Computed values

trigonal Ac1 Fe1 O6 Pu1 (space group P312, #149) was studied in r²SCAN+U, where its EFG Vzz (Fe) equals 0.91 ×10²¹ V/m², its Fe-site field-gradient asymmetry parameter equals 0.00, its EFG Vzz (Ac) equals -20.6 ×10²¹ V/m², its Ac-site field-gradient asymmetry parameter equals 0.00, its EFG Vzz (O) equals -3.39 ×10²¹ V/m² and its O-site field-gradient asymmetry parameter equals 0.90. LaMnNi2 (space group R-3m) was studied in r2SCAN, where its modulus of the manganese nuclear quadrupole coupling e²Qq/h equals 66.9 MHz, its highest nuclear quadrupole resonance frequency of manganese equals 20.1 MHz, its EFG Vzz (Ni) equals 3.58 ×10²¹ V/m², its Ni-site field-gradient asymmetry parameter equals 0.20, its modulus of the nickel nuclear quadrupole coupling e²Qq/h equals 14.0 MHz and its highest nuclear quadrupole resonance frequency of nickel equals 7.05 MHz. Within r2SCAN, Ca5Mg4 (space group I4/mmm) is found to have a CIELAB lightness L* of 88, a CIELAB a* of 0.00, a b* value of 6 and a chroma C* of 6. Within r2SCAN, cubic Ba1 Pd4 Si12 (space group Im-3, #204) is found to have a reflectance trough wavelength of 670 nm and a reflectivity at the dip of 52 %. tetragonal As3 Cs1 Hg2 Mg2 (space group P-4m2, #115) was studied in HSE06, where its calculated direct gap Eg^dir equals 0.89 eV, its calculated electronic band gap Eg with SOC included equals 0.81 eV and its calculated lowest direct bandgap including spin-orbit interaction equals 0.81 eV. Within r2SCAN, tetragonal Ge1 Mg2 Ru2 (space group P4/mbm, #127) is found to have an elastic tensor component C11 of 249 GPa, an elastic tensor component C12 of 159 GPa, an elastic tensor component C13 of 58.5 GPa, an elastic tensor component C33 of 151 GPa, an elastic tensor component C44 of 44.7 GPa and an elastic tensor component C66 of 44.8 GPa. monoclinic Ag1 Br4 Mn1 Tl1 (space group P2_1/m, #11) was studied in r²SCAN+U+rVV10, where its Mn-projected spin moment magnitude from a calculation with spin-orbit coupling equals 4.39 μB. Within r²SCAN+rVV10, rhombohedral Cl12 Pa1 Tl6 (space group R-3, #148) is found to have a ΔHf of -1.4 eV/atom. Within HSE06, Cs2ReOCl5 (space group I4mm) is found to have a calculated bandgap of 2.1 eV. cubic Fr1 Pa1 Te3 (space group Pm-3m, #221) was studied in HSE06, where its calculated bandgap equals 0.8 eV. monoclinic Co1 Cu1 Y2 (space group P2_1/m, #11) was studied in r2SCAN, where its modulus of rigidity (G) equals 20.9 GPa, its E equals 56.5 GPa, its Poisson ratio equals 0.35, its D_calc equals 5.88 g cm⁻³, its bulk modulus of elasticity equals 62.2 GPa and its A^U equals 0.55. tetragonal tristrontium aluminate (space group I4/mmm, #139) was studied in r2SCAN, where its electron effective mass in the ab plane equals 0.55 m0 and its electron mass parallel to the c-axis equals 1.3 m0.